When the (010) facet of Pb₄S₅Sn [No. 71] (8.7 Å thick film) is calculated with DFT-LDA, the electron affinity χ is 3.81 eV.